First-principles data

[r2SCAN meta-GGA] interstitial H in amorphous In-Sn oxide (In:Sn = 5:1), charge -1, as a hydroxyl whose O is bonded to Sn at 2.16 Å, In at 2.32 Å, In at 2.51 Å, with the next O 2.22 Å from H (remark: a learned potential made the glass; this method's wavenumbers just missed their lab check): harmonic O-H stretch wavenumber = 3715 cm-1, O-H bond length = 0.967 Å, Bader charge of H = 0.55 e
[r2SCAN meta-GGA] hydrogen interstitial (H_i) in a-In-Sn-Zn-O with In:Sn:Zn = 1:1:1, charge state q = +1, hydroxyl with r(O–Sn) = 2.15 Å, r(O–In) = 2.22, 2.32 Å and r(H···O) = 1.56 Å to the next O (remark: a learned potential made the glass; this method's wavenumbers just missed their lab check): harmonic O-H stretch wavenumber = 2707 cm-1, O-H bond length = 1.016 Å, Bader charge of H = 0.62 e
[r2SCAN meta-GGA] hydrogen interstitial (H_i) in a-In-Mg-Zn-O with In:Mg:Zn = 3:1:2, -1 charge state, OH with O bonded to Mg×2 (2.04/2.14 Å) and In (2.14 Å), d(H···O) = 1.67 Å to the next O (remark: a learned potential made the glass; this method's wavenumbers just missed their lab check): harmonic O-H stretch wavenumber = 3083 cm-1, O-H bond length = 0.995 Å, Bader charge of H = 0.60 e
[r2SCAN meta-GGA] H interstitial defect in amorphous SnO2, charge +1, hydroxyl O bonded to Sn at 2.12, 2.32 and 2.43 Å, next O at 2.31 Å from H (remark: a learned potential made the glass; this method's wavenumbers just missed their lab check): harmonic O-H stretch wavenumber = 3576 cm-1, O-H bond length = 0.976 Å, Bader charge of H = 0.61 e
[r2SCAN meta-GGA] H at an interstitial site in amorphous In-Ti oxide (In:Ti = 5:1 at. ratio), charge +1, hydroxyl O bonded to In at 2.14, 2.20 and 2.29 Å, next O at 1.53 Å from H (remark: a learned potential made the glass; this method's wavenumbers just missed their lab check): harmonic O-H stretch wavenumber = 2858 cm-1, O-H bond length = 1.005 Å, Bader charge of H = 0.64 e
[r2SCAN meta-GGA] interstitial H in amorphous In-Si oxide (In:Si = 14:1), charge -1, as a hydroxyl whose O is bonded to In at 2.23 Å, In at 2.23 Å, In at 2.36 Å, with the next O 2.14 Å from H (remark: a learned potential made the glass; this method's wavenumbers just missed their lab check): harmonic O-H stretch wavenumber = 3621 cm-1, O-H bond length = 0.970 Å, Bader charge of H = 0.58 e
[r2SCAN meta-GGA] interstitial H in amorphous In-W-Zn oxide (In:W:Zn = 3:1:2), charge +1, as a hydroxyl whose O is bonded to In at 2.13 Å, Zn at 2.14 Å, Zn at 2.39 Å, with the next O 2.05 Å from H (remark: a learned potential made the glass; this method's wavenumbers just missed their lab check): harmonic O-H stretch wavenumber = 3495 cm-1, O-H bond length = 0.978 Å, Bader charge of H = 0.58 e
[r2SCAN meta-GGA] H at an interstitial site in amorphous In-Sb oxide (In:Sb = 5:1 at. ratio), charge -1, hydroxyl O bonded to In at 2.16, 2.19 and 2.63 Å, next O at 2.15 Å from H (remark: a learned potential made the glass; this method's wavenumbers just missed their lab check): harmonic O-H stretch wavenumber = 3626 cm-1, O-H bond length = 0.971 Å, Bader charge of H = 0.56 e